r2SCAN ΔSCF on r2SCAN+rVV10 geometries predicts that a surface Hf atom (bonded to 5 O and N, and to F of the adsorbate; 1.2 Å below the adsorbate-free surface's top heavy atom) beside reacted HF (split into F (on Hf) and H (on N)) on aminated (001) surface of monoclinic HfO2 with 3.8 bridging NH2 and 3.8 bridging OH groups per nm² (coverage 0.95 per nm²) (remark: its lab check passed, but had no case like this; the surface is metastable, as it has a lower form; its calibration, in a metal, may not carry over; other products may be lower; less sure for a transition metal in a compound) has an E_B(Hf 4f7/2) (adsorbate-free surface E_vac = 0, calibrated to one experimental line) of 20.88 eV.